- H-covered Si(100)-(2×1) at 1 ML (one H per dimer atom), reaction Si-H* + VCl4 → Si-VCl3* + HCl (ligand exchange on a hydrogen-ended surface), A = 1.18 nm² per surface cell: r2SCAN+rVV10 ZPE correction to the activation barrier, relative to the adsorbed state -0.09 eV, ΔE_ZPE of the TS with respect to the separated reactants -0.08 eV, change in zero-point energy on adsorption, before reaction 0.00 eV, zero-point vibrational contribution to the energy of reaction, from isolated reactants to isolated products -0.05 eV
- gas-phase reaction MoF5 + N2H4 → Mo(NH2NH)F4 + HF: PBE0-D3(BJ)//ωB97X-D3(BJ) (remark: the same calculation in ωB97M-V missed its lab check on activation energies; the saddle lies below the separated products) enthalpy of activation at 298 K (doublet pathway, from separated reactants) -50.4 kJ mol⁻¹